1. MoO2Br2* → MoOBr2* + O* on Si-terminated tetragonal MoSi2(112) with 12.1 O/nm² preadsorbed, lateral cell area: 1.24 nm²: rev-vdW-DF2 (remark: this method missed its lab check on clean surfaces' barriers; the layer has a lower arrangement that the search missed; the surface itself rearranges; may include a further rebuilding of the surface; only an estimate, as no saddle converged; it binds differently on the clean surface) transition-state energy relative to that on the clean surface, both referenced to the gas phase 2.04 eV
2. germanium, P–vacancy pair (E center), at the measured lattice, charge -2, spin 1/2, about Cs symmetry, nucleus: Ge with 4 Ge at 2.46 to 2.53 Å, 2.53 Å from the atom with the most spin, mean of 2 alike: HSE06 (remark: probably depends on the cell's size; sensitive to the k-mesh; the isotropic part lacks core polarization) ⁷³Ge hyperfine principal value A_1 (ordered by increasing magnitude) -24.6 MHz, intermediate-magnitude principal value of the ⁷³Ge hyperfine tensor -25.4 MHz, germanium-73 hyperfine interaction along the principal axis of strongest coupling -35.7 MHz
3. aluminum nitride, substitutional Si on the Al site neighboring substitutional Si on the Al site, charge 0, C1 but nearly Cs symmetry, local vibrational mode: the highest of 2, mainly a stretch of N-Si: r2SCAN (remark: may lie within the host's longitudinal optical band) Δω_harm (²⁸Si → ³⁰Si, both defect Si atoms) -5.7 cm⁻¹
4. ruthenium metal in No. 194, random distribution of Ta on the Ru sublattice, N_defects/N_sites = 12.0/100: PBEsol typical Ta–Ta NN distance 2.83 Å, typical d_NN(Ta→Ru) 2.61 Å, typical Ru–Ru NN distance 2.62 Å
5. tetragonal P42/nmc HfO2 with Ba and W substituting 3.12% and 3.12% of the cations, respectively, cell and ions relaxed to zero stress, single Hf30BaWO64 SQS cell: r2SCAN+rVV10 (remark: not checked against measurements; the tetragonal cell is distorted, and is tetragonal only on average) shortest edge length of the pseudo-cubic unit cell 5.081 Å, pseudocubic lattice parameter b_pc, with a_pc ≤ b_pc ≤ c_pc 5.092 Å, longest edge of the pseudocubic cell 5.208 Å
6. monoclinic hafnia in No. 14, substitutional Ta on the Hf site neighboring N in an interstitial position, charge +1, spin 1/2, about C1 symmetry, nucleus: N with 1 O at 1.34 Å, 1 Ta at 2.10 Å and 2 Hf at 2.20 to 2.44 Å, part of the defect and with the most spin: HSE06 (remark: this charge is never the stable one) smallest-magnitude principal value of the ¹⁴N hyperfine tensor -10.4 MHz, intermediate-magnitude principal value of the ¹⁴N hyperfine tensor -13.2 MHz, A(¹⁴N) principal value (largest in magnitude) 75.8 MHz, core spin-polarisation contribution to the ¹⁴N Fermi contact term -29.2 MHz
7. bare (100) face of TiN, C atom (in C4H10N; bonded to N and 3 C) of the adsorbed product of the step SiH2(NHtBu)2 → SiH2(NHtBu)* + NHtBu*, adsorption density 0.86 nm⁻²: r2SCAN on r2SCAN+rVV10 geometries (remark: the program warned about the relaxation's electronic state; the product may have lower forms) atoms-in-molecules (AIM) charge on C in the ground state 0.45 e
8. V_N–H complex near the pseudomorphic Al0.25Ga0.75N/GaN(0001) interface, 1.0 Å into the Al0.25Ga0.75N from interface 1, the Ga face, (0001), of GaN against Al0.25Ga0.75N: TASK (remark: one site in one model; a metastable level in HSE06; the same calculation in HSE06 missed its lab check) E(+1/0) − E_V, with E_V of GaN 1.68 eV
9. NO/GaN(0001) with NH2 and NH3 on the top-layer Ga atoms in a 3:1 ratio, associative (non-dissociative) adsorption at 0.95 nm⁻²: rev-vdW-DF2//r2SCAN+rVV10 (remark: not checked against measurements; the slab has an unscreened polarization field) E_ads (negative for stable adsorption) -0.20 eV
10. β-Si3N4(0001) functionalized with NH2 at 6.0/nm² and NH at 6.0/nm², band of the antisymmetric N-H stretch of weakly hydrogen-bonded NH2 bonded to Si (2 modes per cell) at the reacting site after the step N-H* + HfBr4 → N-HfBr3* + HBr, A_cell = 1.5 nm²: PBEsol (remark: not checked against measurements; the product may have lower forms) IR intensity per cell with the field normal to the surface 1.1 km/mol
11. Si2H6* dissociation into SiH3SiH2* and H* on the Si-terminated (112) surface of tetragonal WSi2 with 6.4 preadsorbed Br atoms per nm², lateral cell area: 1.24 nm²: harmonic transition-state theory on r2SCAN+rVV10//rev-vdW-DF2 (remark: the same calculation in rev-vdW-DF2 missed its lab check on clean surfaces' barriers; the layer has a lower arrangement that the search missed; the saddle has no imaginary mode on a rigid slab; the surface itself rearranges; the saddle is mainly another motion than the bond's breaking) log10 of the reactive sticking coefficient at 300 °C, neglecting site blocking by the layer -9.9
12. InAs (110) surface, no adsorbates, etch step (*As)2(*AsF)InF → the surface without it + InF(g) (InF leaving; once the site has reacted with 1 F2), A = 1.57 nm² per surface cell: r2SCAN+rVV10 ΔZPE of reaction with the products at infinite separation -0.05 eV
13. hexagonal La2O3 in P-3m1, Fe on La's site, charge +3, spin 2, about C1 symmetry, nucleus: La with 7 O at 2.31 to 2.71 Å, 6.01 Å from the atom with the most spin: PBEsol on HSE06 geometries (remark: hardly checked against measurements for such a metal; this charge is never the stable one; a lower, rearranged state exists; not a gapped ground state in this method; the isotropic part lacks core polarization) ¹³⁹La Fermi contact hyperfine coupling -5.16 MHz, anisotropic HF constant b of ¹³⁹La (defined by A∥ = a + 2b) 8.29 MHz
14. oxygen-vacancy–sulfur complex near the interface of an amorphous Al2O3 film on amorphous InGa3Zn2O8, 0.7 Å into the a-Al2O3 from interface 1: r2SCAN (remark: one site in one model; shallow levels aren't counted; the passivant doesn't stay bonded at the defect; the defect moves or rebonds away from this site; includes a wider rearrangement of the stack; a more oxidized form may be more stable; its depth differs with its charge) q(E_F = E_VBM), a-InGa3Zn2O8 6 e
15. Ga2O3 (amorphous), Ga atom (bonded to 6 O; 3.95 Å from the defect) at interstitial H (charge -1; as H on metal; nearest metals Ga at 1.5 Å, Ga at 2.4 Å, Ga at 3.1 Å, Ga at 3.2 Å and Ga at 3.3 Å): r2SCAN (remark: such values missed their lab check; a learned potential made the glass; usually not the lowest form at this charge) ⁷¹Ga quadrupolar coupling constant C_Q 15.3 MHz, quadrupolar asymmetry 0.76
16. amorphous In-Ga oxide (In:Ga = 1:2), Ga atom (neighbours O at 1.80, 1.82, 1.90 and 1.99 Å; nearest metal Ga at 2.97 Å; 2.1 Å from the defect) at an O vacancy (charge +2; the missing O was bonded to 1 In and 2 Ga; nearest metals Ga at 2.1 Å, Ga at 2.2 Å, In at 2.9 Å, In at 3.3 Å and Ga at 3.4 Å): LAK on r2SCAN geometries (remark: such values missed their lab check; a learned potential made the glass; the sign means little, as η is near 1) ⁷¹Ga quadrupolar coupling constant C_Q -29.3 MHz, quadrupolar asymmetry 0.90
17. IrSi in Pnma, dissolved Re, rich limits set by the pure elements or spontaneous vacancies, ignoring other compounds: optB86b-vdW on r2SCAN geometries (remark: not checked against measurements) equilibrium E_a for interstitial diffusion from the ground-state site, Ir-rich 3.56 eV, equilibrium E_a for interstitial diffusion from the ground-state site, Si-rich 4.85 eV
18. N-doped Pca2₁ ZrO2 with N substituting on 3.12% of the anion sublattice and compensating O vacancies on 1.56% of O sites, (111) thin film, ε_biaxial = 0%, Zr32O61N2 supercell, coherent switching by interchange of the polar and spacer layers: r2SCAN (remark: not checked against measurements) ferroelectric switching barrier 48.7 meV per formula unit, energy of the switched state referenced to the as-built state, dopants staying on the same sites 32.8 meV per formula unit, spontaneous polarization P_s (half the switched charge along c) 48.6 μC/cm²
19. inward diffusion of F at the Sc-terminated ScSi(010) surface, axes c < a < b, the most weakly bound atom of an adsorbed layer of 10.3 F atoms/nm² (6 per cell), with the others left on the surface, from its most stable site up to 2.15 Å deep to that 2.15 to 4.3 Å deep: rev-vdW-DF2 (remark: not checked against measurements; metastable, as a structure with another adatom moved lies lower; a whole plane shifted sideways, so it may depend on the slab's size; a lower minimum on the outer side makes the barrier from there higher; the saddle leads to a state with a displaced host atom; the saddle leads to a state with another adatom moved) overall ΔE‡ (no ZPE correction) 1.19 eV, change in the energy barrier on including zero-point energy -0.01 eV, pre-exponential factor k_0 of the rate coefficient at 300 °C 2.9e+12 s⁻¹
20. bare Si0.5Ge0.5(100) in the p(2×2) buckled-dimer reconstruction, etch step CH2F2(g) → CH2F (on 1 Ge) + F (on 1 Si) (CH2F2 breaking its C-F bond), 1.22 nm² slab model: transition-state theory on HSE06-D3(BJ)//r2SCAN+rVV10 (remark: not checked against measurements; one random arrangement of the alloy) base-10 logarithm of the reaction rate in s⁻¹ per unoccupied site, starting from the gaseous reactant at 1 Torr and 25 °C -2.4, base-10 logarithm of the reaction rate in s⁻¹ per unoccupied site, starting from the gaseous reactant at 1 Torr and 250 °C -0.7, base-10 logarithm of the reaction rate in s⁻¹ per unoccupied site, starting from the gaseous reactant at 1 Torr and 600 °C 0.4, decadic logarithm of the barrier-crossing rate constant in s⁻¹ from the adsorbed state at 25 °C 4.1, decadic logarithm of the barrier-crossing rate constant in s⁻¹ from the adsorbed state at 250 °C 7.2, decadic logarithm of the barrier-crossing rate constant in s⁻¹ from the adsorbed state at 600 °C 8.9
21. inward O diffusion at Pd(111), initial state: most stable subsurface site down to 2.15 Å, final state: most stable site 2.15–4.3 Å deep, moving atom: the most weakly adsorbed of 3 O per cell (5.0 nm⁻²), others remain adsorbed: rev-vdW-DF2 (remark: not checked against measurements) overall ΔE‡ (no ZPE correction) 1.72 eV, change in the energy barrier on including zero-point energy -0.02 eV, pre-exponential factor k_0 of the rate coefficient at 300 °C 7.4e+12 s⁻¹
22. HfN(100) surface without adsorbates, recoil ejection of Hf from the surface, T = 0 K, cell area A = 0.82 nm², E_recoil = 10.5 eV, outward and ⊥ surface, Hf bound to 5 substrate N atoms, height −0.14 Å relative to the topmost atom, single trajectory: r2SCAN molecular dynamics Hf restoring force (t = 178.86 fs) 0.65 eV/Å, Hf restoring force (t = 226.57 fs) 0.51 eV/Å
23. amorphous HfO2 on amorphous InGaZn4O7, Zn atom (bonded to 3 O at 1.85 to 1.96 Å; 3.0 Å from the defect's centre; 1.2 Å into the amorphous InGaZn4O7 from the interface) at an O vacancy with added 2 H (charge +4; 1.0 Å into the amorphous InGaZn4O7 from the interface) in a stack: HSE06 (remark: one small model of the interface; includes a wider rearrangement of the stack; the passivant doesn't stay bonded at the defect) IAO partial charge on Zn in the ground state 1.48 e
24. TiO2 (rutile, P4₂/mnm, clean (110) surface), ligand transfer O* + SF4 → O-SF3* + F*, which hands F to a top Ti atom (originally bonded to 5 O), A = 1.15 nm² per surface cell: r2SCAN+rVV10 (remark: sensitive to the slab's thickness) ZPE correction to the adsorption energy before reaction 0.03 eV, difference in zero-point vibrational energy between the product and the separated reactants 0.01 eV